Calculated properties

| Formula | Symmetry | Theory | G [GPa] | Elastic modulus [GPa] |
|---|---|---|---|---|
| Co8Pd | I4/mmm | r2SCAN meta-GGA | 97 | 250 |
| Cs2K2Cd3O5 | P-1 | r2SCAN meta-GGA | 16 | 43 |
| post-titanite CaGe2O5 | - | r2SCAN meta-GGA | 92 | 234 |
| ZrOsSi | Pnma | r2SCAN meta-GGA | 110 | 283 |
| Ta2Nb2C3 | R-3m | r2SCAN meta-GGA | 183 | 452 |
| PrYO3 | Pnma | r2SCAN meta-GGA | 66 | 172 |
| LiGeBO4 | I-4 | r2SCAN meta-GGA | 63 | 156 |
| PbSi3 | P-4m2 | r²SCAN+rVV10 | 44 | 109 |
| stannite Ag2CdGeSe4 | - | r²SCAN+rVV10 | 12 | 34 |
| alpha-CdCrO4 | - | r2SCAN meta-GGA | 27 | 70 |
| Sc2Rh6P | Fm-3m | DFT (PBEsol) | 67 | 181 |
| Sc16Cu32Ga15Si | Im-3m | r2SCAN meta-GGA | 40 | 109 |
| LuPt | Pnma | r2SCAN meta-GGA | 38 | 102 |
| antiperovskite Ti3InN | - | r2SCAN meta-GGA | 68 | 179 |
| Mg5Rh6Ge | Immm | r2SCAN meta-GGA | 77 | 194 |
| TiFeCoSi | F-43m | r2SCAN meta-GGA | 128 | 318 |
| TaPd7 | C2/m | r2SCAN meta-GGA | 72 | 194 |
| Cr3GeN | P-421m | DFT (PBEsol) | 108 | 282 |
| Na3CuI4 | Pmn21 | r2SCAN meta-GGA | 3 | 8 |
| Ti2V2C3 | R-3m | r²SCAN+rVV10 | 155 | 384 |
| LiCr2B6 | P6/mmm | DFT (PBEsol) | 213 | 486 |
| Hf5NiSb3 | P63/mcm | DFT (PBEsol) | 69 | 177 |
| Sr6HoSc(BO3)6 | R-3 | r2SCAN meta-GGA | 46 | 117 |
| Bi2Se2S | R-3m | r²SCAN+D4 | 19 | 48 |